Simulation summary

| Formula | System | Theory | Remark | Result |
|---|---|---|---|---|
| amorphous InZnO_x (In/Zn = 1/2) | O atom (bonded to 2 In and 2 Zn; 3.50 Å from the defect) at interstitial H (charge +1; as a hydroxyl; nearest metals In at 2.5 Å, In at 2.5 Å, In at 2.6 Å, In at 2.7 Å and In at 3.5 Å) | HSE06 on r2SCAN geometries | such values missed their lab check; a learned potential made the glass; includes a lasting rearrangement of the glass | ¹⁷O C_Q 1.29 MHz |
| amorphous GaZnO_x (Ga/Zn = 1/2) | O atom (bonded to 1 Ga and 2 Zn; 3.82 Å from the defect) at an O vacancy (charge +2; the missing O was bonded to 1 Ga and 3 Zn; nearest metals Ga at 2.1 Å, Zn at 2.4 Å, Zn at 2.4 Å, Zn at 2.6 Å and Zn at 3.3 Å) | LAK on r2SCAN geometries | such values missed their lab check; a learned potential made the glass; includes a lasting rearrangement of the glass; the sign means little, as η is near 1 | ¹⁷O C_Q -3.89 MHz |
| amorphous In-Zn oxide (In:Zn = 5:1) | O atom (bonded to 3 In; 3.73 Å from the defect) at interstitial H (charge -1; as a hydroxyl; nearest metals Zn at 2.2 Å, In at 2.3 Å, In at 2.6 Å, In at 2.8 Å and In at 3.4 Å) | HSE06 on r2SCAN geometries | such values missed their lab check; a learned potential made the glass; it may ionize in a larger cell; metals trap two of the electrons, and in HSE06 such forms are almost never as stable as charge +1 | ¹⁷O C_Q 4.85 MHz |
| a-In–Ga–Zn–O with cation ratio In:Ga:Zn = 2:3:1 | O atom (bonded to 1 In and 2 Ga; 3.92 Å from the defect) at an O vacancy with one H 2.9 Å away (charge -1; as H on metal; the missing O was bonded to 2 In and 2 Ga; the metals nearest to the vacant site are Zn at 0.9 Å, In at 2.2 Å, In at 2.4 Å, Ga at 2.6 Å and Zn at 3.4 Å) | LAK on r2SCAN geometries | such values missed their lab check; a learned potential made the glass; metals trap two of the electrons, and in HSE06 such forms are almost never as stable as charge +1 | ¹⁷O C_Q 4.25 MHz |
| a-In–Ga–Zn–O with cation ratio In:Ga:Zn = 1:1:4 | O atom (bonded to 3 In and 1 Zn; 3.16 Å from the defect) at an O vacancy with one H 4.2 Å away (charge -1; as H on metal; the missing O was bonded to 4 Zn; the metals nearest to the vacant site are Zn at 1.5 Å, Zn at 1.7 Å, In at 2.1 Å, Zn at 2.7 Å and Zn at 3.3 Å) | HSE06 on r2SCAN geometries | such values missed their lab check; a learned potential made the glass; it may ionize in a larger cell; metals trap two of the electrons, and in HSE06 such forms are almost never as stable as charge +1 | ¹⁷O C_Q 2.62 MHz |
| amorphous InZnO_x (In/Zn = 1/5) | O atom (bonded to 1 In and 2 Zn; to 1 In and 3 Zn without the defect; 2.26 Å from the defect) at an O vacancy holding one H (charge +1; as H on metal; the missing O was bonded to 1 In and 3 Zn; nearest metals Zn at 2.1 Å, Zn at 2.2 Å, Zn at 2.4 Å, In at 2.4 Å and Zn at 3.1 Å) | LAK on r2SCAN geometries | such values missed their lab check; a learned potential made the glass | ¹⁷O C_Q -3.53 MHz |
| amorphous Ga2O3 | O atom (bonded to 3 Ga; to 4 Ga without the defect; 2.30 Å from the defect) at an O vacancy holding one H (charge +1; as H on metal; the missing O was bonded to 3 Ga; nearest metals Ga at 1.9 Å, Ga at 2.1 Å, Ga at 2.1 Å, Ga at 3.0 Å and Ga at 3.2 Å) | r2SCAN | such values missed their lab check; a learned potential made the glass | ¹⁷O C_Q 4.41 MHz; quadrupole asymmetry parameter η 0.10 |
| amorphous InGaZnO4 of low density (4.75 g/cm³) | O atom (bonded to 2 In, 1 Ga and 1 Zn; 3.41 Å from the defect) at two interstitial H from a split H2 (charge 0; as one H on metal and a hydroxyl; the metals nearest to either H are Zn at 1.9 Å, In at 1.9 Å, Ga at 2.4 Å, In at 2.5 Å and Zn at 3.2 Å) | LAK on r2SCAN geometries | such values missed their lab check; a learned potential made the glass | ¹⁷O C_Q 1.68 MHz |
| amorphous In-Ga-Zn oxide (In:Ga:Zn = 2:1:3) | O atom (bonded to 2 In and 2 Zn; 3.77 Å from the defect) at interstitial H (charge +1; as a hydroxyl; nearest metals Zn at 2.3 Å, Zn at 2.5 Å, Zn at 2.5 Å, Zn at 2.6 Å and Ga at 2.8 Å) | LAK on r2SCAN geometries | such values missed their lab check; a learned potential made the glass | ¹⁷O C_Q 3.28 MHz |
| amorphous In-Ga-Zn oxide (In:Ga:Zn = 1:2:1) | O atom (bonded to 2 Ga and 1 Zn; 2.55 Å from the defect) at an O vacancy holding two H (charge 0; as two H on metals; the missing O was bonded to 2 Ga and 1 Zn; nearest metals Zn at 1.7 Å, Ga at 1.9 Å, Ga at 2.1 Å, Ga at 3.1 Å and Zn at 3.3 Å) | HSE06 on r2SCAN geometries | such values missed their lab check; a learned potential made the glass | ¹⁷O C_Q 6.25 MHz |
| amorphous GaZnO_x (Ga/Zn = 1/1) | O atom (bonded to 2 Ga and 1 Zn; to 3 Ga and 1 Zn without the defect; 1.86 Å from the defect) at an O vacancy (charge +2; the missing O was bonded to 2 Ga and 1 Zn; nearest metals Ga at 1.6 Å, Ga at 2.0 Å, Zn at 2.0 Å, Zn at 3.0 Å and Zn at 3.4 Å) | LAK on r2SCAN geometries | such values missed their lab check; a learned potential made the glass; includes a lasting rearrangement of the glass | ¹⁷O C_Q 5.04 MHz |
| amorphous InGaO_x (In/Ga = 2/1) | O atom (bonded to 3 Ga; 3.96 Å from the defect) at interstitial H (charge -1; as H on metal; nearest metals Ga at 1.6 Å, In at 2.5 Å, In at 2.8 Å, In at 3.0 Å and Ga at 3.2 Å) | r2SCAN | such values missed their lab check; a learned potential made the glass; usually not the lowest form at this charge | ¹⁷O C_Q 5.32 MHz; quadrupole asymmetry parameter η 0.34 |
| a-In–Ga–Zn–O with cation ratio In:Ga:Zn = 3:1:1 | O atom (bonded to 2 In and 2 Ga; 3.90 Å from the defect) at an O vacancy holding one H (charge +1; as H on metal; the missing O was bonded to 3 In; nearest metals In at 2.0 Å, In at 2.1 Å, In at 2.3 Å, Zn at 2.8 Å and Ga at 3.3 Å) | HSE06 on r2SCAN geometries | such values missed their lab check; a learned potential made the glass; includes a lasting rearrangement of the glass | ¹⁷O C_Q -3.73 MHz |
| amorphous In-Ga oxide (In:Ga = 1:1) | O atom (bonded to 2 In and 1 Ga; 3.68 Å from the defect) at an O vacancy with one H 3.0 Å away (charge +1; as H on metal; the missing O was bonded to 2 In and 2 Ga; the metals nearest to the vacant site are In at 2.2 Å, Ga at 2.4 Å, Ga at 2.4 Å, In at 2.8 Å and Ga at 3.4 Å) | LAK on r2SCAN geometries | such values missed their lab check; a learned potential made the glass | ¹⁷O C_Q 4.33 MHz |
| a-In–Ga–Zn–O with cation ratio In:Ga:Zn = 1:4:1 | O atom (bonded to 1 In and 3 Ga at 1.89 to 2.21 Å), defect-free, melt-quenched sample 8 | HSE06 on r2SCAN geometries | such values missed their lab check; a learned potential made the glass | ¹⁷O C_Q -2.16 MHz |
| amorphous InGaO_x (In/Ga = 1/5) | O atom (bonded to 1 In and 2 Ga; 3.00 Å from the defect) at interstitial H (charge +1; as a hydroxyl; nearest metals Ga at 2.5 Å, Ga at 2.6 Å, In at 2.8 Å, Ga at 2.8 Å and Ga at 2.8 Å) | HSE06 on r2SCAN geometries | such values missed their lab check; a learned potential made the glass; includes a lasting rearrangement of the glass | ¹⁷O C_Q 7.43 MHz |